Calculated properties

Formula, Case, Theory, Remark, Result
a-InGaZnO4 model prepared by cooling at 270 K/ps, "O atom (bonded to 1 In, 1 Ga and 2 Zn; to 2 In and 2 Zn without the defect; 3.47 Å from the defect) at an O vacancy holding one H (charge +1; as H on metal; the missing O was bonded to 1 In, 1 Ga and 2 Zn; nearest metals Ga at 1.9 Å, Zn at 2.0 Å, In at 2.1 Å, Zn at 2.6 Å and Ga at 3.5 Å)", LAK on r2SCAN geometries, such values missed their lab check; a learned potential made the glass, ¹⁷O C_Q -1.64 MHz
amorphous Ga2O3, "O atom (bonded to 3 Ga at 1.82 to 2.07 Å), quenched, defect-free, sample ID 4", DFT-r2SCAN, such values missed their lab check; a learned potential made the glass, ¹⁷O C_Q 4.80 MHz; electric field gradient asymmetry parameter 0.45
"amorphous multicomponent oxide with In, Ga and Zn cations in a mole ratio of 2:1:1", "O atom (bonded to 1 Ga and 2 Zn; to 1 Ga and 3 Zn without the defect; 3.82 Å from the defect) at interstitial H (charge +1; as a hydroxyl; nearest metals Zn at 2.4 Å, Ga at 2.5 Å, In at 2.6 Å, In at 2.7 Å and In at 2.7 Å)", HSE06 on r2SCAN geometries, such values missed their lab check; a learned potential made the glass, ¹⁷O C_Q 3.90 MHz
amorphous Ga-Zn oxide (Ga:Zn = 5:1), "O atom (bonded to 3 Ga at 1.86 to 1.93 Å) (the highest in coupling of 3 such), defect-free, quenched sample 1", r2SCAN with semicore states, such values missed their lab check; a learned potential made the glass, ¹⁷O C_Q 6.66 MHz
"amorphous multicomponent oxide with In, Ga and Zn cations in a mole ratio of 10:1:1", "O atom (bonded to 2 In, 1 Ga and 1 Zn; 2.52 Å from the defect) at interstitial H (charge -1; as a hydroxyl; nearest metals Zn at 2.3 Å, Ga at 2.4 Å, In at 2.6 Å, In at 2.6 Å and In at 2.9 Å)", HSE06 on r2SCAN geometries, "such values missed their lab check; a learned potential made the glass; it may ionize in a larger cell; metals trap two of the electrons, and in HSE06 such forms are almost never as stable as charge +1; includes a lasting rearrangement of the glass", ¹⁷O C_Q 3.70 MHz
"amorphous multicomponent oxide with In, Ga and Zn cations in a mole ratio of 4:2:3", "O atom (bonded to 2 In and 1 Ga at 1.84 to 2.19 Å), quenched, defect-free, sample ID 6", DFT-r2SCAN, "such values missed their lab check; a learned potential made the glass; the sign means little, as η is near 1", ¹⁷O C_Q 4.74 MHz; electric field gradient asymmetry parameter 0.97
"amorphous multicomponent oxide with In, Ga and Zn cations in a mole ratio of 5:1:3", "O atom (bonded to 1 In and 3 Zn at 1.84 to 2.21 Å), quenched, defect-free, sample ID 1", HSE06 on r2SCAN geometries, such values missed their lab check; a learned potential made the glass, ¹⁷O C_Q -2.47 MHz
"amorphous multicomponent oxide with In, Ga and Zn cations in a mole ratio of 2:3:1", "O atom (bonded to 2 In, 1 Ga and 1 Zn; 3.08 Å from the defect) at interstitial H (charge +1; as a hydroxyl; nearest metals Ga at 2.4 Å, Ga at 2.7 Å, In at 2.7 Å, Zn at 2.8 Å and Ga at 2.9 Å)", LAK on r2SCAN geometries, such values missed their lab check; a learned potential made the glass, ¹⁷O C_Q -3.20 MHz
"amorphous multicomponent oxide with In, Ga and Zn cations in a mole ratio of 2:2:1", "O atom (bonded to 2 In and 2 Zn; 2.88 Å from the defect) at interstitial H (charge -1; as a hydroxyl; nearest metals Zn at 2.5 Å, In at 2.7 Å, Zn at 2.7 Å, In at 3.0 Å and Ga at 3.1 Å)", HSE06 on r2SCAN geometries, "such values missed their lab check; a learned potential made the glass; metals trap two of the electrons, and in HSE06 such forms are almost never as stable as charge +1", ¹⁷O C_Q 2.67 MHz
amorphous In-Ga-Zn oxide (In:Ga:Zn = 3:1:2), "O atom (neighbours Ga at 1.88 Å (which has 5 O), Zn at 2.08 Å (5 O), In at 2.09 Å (5 O), Zn at 2.19 Å (5 O); 3.2 Å from the defect) at an O vacancy holding one H (charge +1; as H on metal; the missing O was bonded to 3 In; nearest metals In at 2.1 Å, In at 2.2 Å, In at 2.6 Å, Zn at 3.3 Å and Zn at 3.5 Å)", HSE06 on r2SCAN geometries, such values missed their lab check; a learned potential made the glass, ¹⁷O C_Q 3.63 MHz; electric field gradient asymmetry parameter 0.81
amorphous In2O3, "O atom (bonded to 4 In; 2.58 Å from the defect) at an O vacancy holding two H (charge 0; as two H on metals; the missing O was bonded to 4 In; nearest metals In at 2.0 Å, In at 2.2 Å, In at 2.3 Å, In at 2.6 Å and In at 3.7 Å)", DFT-r2SCAN, such values missed their lab check; a learned potential made the glass, ¹⁷O C_Q -1.20 MHz; electric field gradient asymmetry parameter 0.49
"amorphous multicomponent oxide with In, Ga and Zn cations in a mole ratio of 1:1:4", "O atom (bonded to 1 In, 1 Ga and 2 Zn; 3.45 Å from the defect) at interstitial H (charge -1; as H on metal; nearest metals Ga at 1.5 Å, Ga at 2.3 Å, Zn at 2.5 Å, Zn at 3.0 Å and Ga at 3.1 Å)", DFT-r2SCAN, such values missed their lab check; a learned potential made the glass; usually not the lowest form at this charge, ¹⁷O C_Q 2.44 MHz; electric field gradient asymmetry parameter 0.53
amorphous In-Ga-Zn oxide (In:Ga:Zn = 3:1:1), "O atom (bonded to 2 In and 1 Zn; 2.84 Å from the defect) at interstitial H (charge +1; as a hydroxyl; nearest metals Ga at 2.4 Å, Zn at 2.7 Å, Zn at 2.8 Å, Zn at 2.9 Å and Ga at 3.0 Å)", HSE06 on r2SCAN geometries, such values missed their lab check; a learned potential made the glass, ¹⁷O C_Q 5.69 MHz
amorphous Ga-Zn mixed oxide with a molar Ga-to-Zn ratio of 2:1, "O atom (bonded to 4 Ga at 1.89 to 2.18 Å), quenched, defect-free, sample ID 2", HSE06 on r2SCAN geometries, such values missed their lab check; a learned potential made the glass, ¹⁷O C_Q 3.48 MHz
amorphous In-Zn mixed oxide with a molar In-to-Zn ratio of 1:5, "O atom (bonded to 1 In and 3 Zn; 2.75 Å from the defect) at an O vacancy holding one H (charge -1; as H on metal; the missing O was bonded to 1 In and 3 Zn; nearest metals Zn at 1.8 Å, Zn at 2.2 Å, In at 2.3 Å, Zn at 2.5 Å and Zn at 3.1 Å)", LAK on r2SCAN geometries, "such values missed their lab check; a learned potential made the glass; it may ionize in a larger cell; metals trap two of the electrons, and in HSE06 such forms are almost never as stable as charge +1", ¹⁷O C_Q 3.63 MHz